DFT results

With r²SCAN+U, we obtain for MnSnTeO6 (P-31c) (at 600 K) a median mean free path of heat carriers of 19 nm, a median group velocity of heat-carrying phonons of 2.9 km s⁻¹ and a median lifetime of heat-carrying phonons of 5.4 ps. With r²SCAN+rVV10, we obtain for Ba₄HfAs₄ (P4₂/nmc) an avg. on-site spring constant k of Ba of 56 N/m, an avg. on-site spring constant k of Hf of 232 N/m and an avg. on-site spring constant k of As of 89 N/m. With r2SCAN, we obtain for CaB4S7 (Pmn21) (at 300 K) a lattice thermal conductivity along the a axis of 1.5 W m⁻¹ K⁻¹, a κ_ph ∥ b of 2.8 W m⁻¹ K⁻¹ and a κ_lat (c axis) of 3.8 W m⁻¹ K⁻¹. Calculations on In₇AlP₈ (F-43m) with r2SCAN yield an average static dielectric constant of 12.0, an average polar phonon energy of 43 meV and a mean phonon energy of 27 meV. With r2SCAN, we obtain for KNpO2(NO3)3 (C2/c) a distance to the convex hull of 0.0 meV/atom, an atomization energy per atom of 4.39 eV atom⁻¹, a ρ of 3.59 g cm⁻³ and a DFT+SOC formation energy of -1.219 eV atom⁻¹. Calculations on D023-ZrGa3 (I4/mmm) with r2SCAN (remark: without LO-TO splitting) yield a highest phonon wavenumber at q = 0 (without LO–TO splitting) of 244 1/cm. Calculations on SrS₃ (Aea2) with r²SCAN + spin-orbit coupling yield an intrinsic Seebeck coefficient along the a axis at 900 K of 679 μV K⁻¹, a Seebeck coefficient S_b of the undoped material at 900 K of 93 μV K⁻¹ and a Seebeck tensor component S_cc at 900 K without doping of -52 μV K⁻¹. With r²SCAN+U, we obtain for NaMnO2 (Pmmn) (at 600 K) a lattice thermal conductivity κ_L of 5.6 W m⁻¹ K⁻¹, an isotopically pure lattice thermal conductivity of 5.6 W m⁻¹ K⁻¹, a lattice thermal conductivity at a grain size of 100 nm of 4.7 W m⁻¹ K⁻¹, a lattice heat diffusivity of 1.6 mm²/s, an isochoric volumetric heat capacity of 3.60 MJ/(m³ K) and a specific-heat-weighted anharmonic phonon linewidth in percent of frequency of 6.0. Calculations on mobile electrons in LuYO₂(O₂) (Cm) with HSE06 + spin-orbit coupling yield a S at carrier concentration 1e+18 cm⁻³ and T = 600 K of -784 μV K⁻¹, a S at carrier concentration 1e+19 cm⁻³ and T = 600 K of -586 μV K⁻¹, a S at carrier concentration 1e+20 cm⁻³ and T = 600 K of -389 μV K⁻¹ and a S at carrier concentration 1e+21 cm⁻³ and T = 600 K of -198 μV K⁻¹. Calculations on Ga₄SnSe₇ (Pc) with r²SCAN and r²SCAN+rVV10 yield a static dielectric constant of 15. With r2SCAN, we obtain for A-type Pr₂O₃ (P-3m1) a Pr c-axis RMS displacement at 298 K of 0.072 angstrom, a √⟨u_⊥c²⟩ of Pr at 298 K of 0.074 angstrom, an O c-axis RMS displacement at 298 K of 0.093 angstrom and a √⟨u_⊥c²⟩ of O at 298 K of 0.091 angstrom. Calculations on Sr₆CdHf(BO₃)₆ (R-3) (T/K = 300) with r2SCAN yield a lattice thermal conductivity κ_L of 1.6 W m⁻¹ K⁻¹, an isotopically pure lattice thermal conductivity of 1.6 W m⁻¹ K⁻¹, a lattice thermal conductivity at a grain size of 100 nm of 1.3 W m⁻¹ K⁻¹, a lattice heat diffusivity of 0.69 mm²/s, an isochoric volumetric heat capacity of 2.26 MJ/(m³ K) and a specific-heat-weighted anharmonic phonon linewidth in percent of frequency of 3.7. With r2SCAN, we obtain for HoRh₂Ge₂ (I4/mmm) a Drude plasma frequency in the a direction of 3.5 eV and a c-axis plasma frequency of 5.3 eV. With HSE06 + spin-orbit coupling, we obtain for AgHg2GaS4 (I-42m) a number density of carriers of each sign without doping at 900 K of 2.7e+16 cm⁻³. With r2SCAN, we obtain for CuMnVS4 (Imma) (at 600 K) a cubic anharmonic force as a percentage of the harmonic force at classical thermal displacements of 28, a percentage of the inverse lifetime of heat-carrying phonons due to four-phonon collisions of 12 and a percent of lattice heat conduction due to interband phonon tunneling of 11. With r2SCAN, we obtain for Na₂Ga₂GeS₆ (Fdd2) a frequency of the strongest Raman-active phonon of 306 1/cm, a strongest Raman peak area as % of total spectral area of 35, a Raman scattering efficiency of the most intense mode of 500 ×10⁻⁹ per cm per sr, a Raman scattering efficiency integrated over the whole spectrum of 1400 ×10⁻⁹ per cm per sr and an isotropic average of the electronic dielectric tensor of 4.27. Calculations on AgMn(PO₄)₂ (C2/m) with r²SCAN+U (remark: has imaginary modes) yield a most negative phonon frequency of -72 1/cm. With r2SCAN, we obtain for ZrCuSiAs-type LaMnAsO (P4/nmm) a square root of the per-axis mean-square displacement (MSD) of La at 298 K of 0.075 angstrom, a square root of the per-axis mean-square displacement (MSD) of Mn at 298 K of 0.090 angstrom, a square root of the per-axis mean-square displacement (MSD) of As at 298 K of 0.087 angstrom and a square root of the per-axis mean-square displacement (MSD) of O at 298 K of 0.084 angstrom. With r2SCAN, we obtain for Ba₂SnO₂Se₂ (I4/mmm) (remark: without LO-TO splitting) a highest phonon wavenumber at q = 0 (without LO–TO splitting) of 335 1/cm. Calculations on YCrGeO₅ (Pbam) with r²SCAN+U (remark: without LO-TO splitting) yield a highest phonon wavenumber at q = 0 (without LO–TO splitting) of 867 1/cm. Calculations on hole transport in LaCuOTe (P4/nmm) with HSE06 + spin-orbit coupling yield a maximum power factor per unit relaxation time (PF/τ) at 300 K of 4.2 ×10¹⁰ W/(m K² s), a maximum power factor per unit relaxation time (PF/τ) at 600 K of 13 ×10¹⁰ W/(m K² s) and a maximum power factor per unit relaxation time (PF/τ) at 900 K of 25 ×10¹⁰ W/(m K² s). With r2SCAN, we obtain for wurtzite GaN (T/K = 300) a median mean free path of heat carriers of 360 nm, a median group velocity of heat-carrying phonons of 4.0 km s⁻¹ and a median lifetime of heat-carrying phonons of 66 ps. With HSE06, we obtain for K3TaSe4 (Pnma) a high-frequency relative permittivity of 3.93, a RI of 1.98, an optical anisotropy Δn of 0.041, a sub-gap reflectivity R of 0.109 and an electronic polarizability α_e of 30.1 Å³ per formula unit. With r2SCAN, we obtain for LaSeF (P-6m2) (remark: signs depend on the cell's orientation) a piezoelectric constant e22 of -0.83 C m⁻².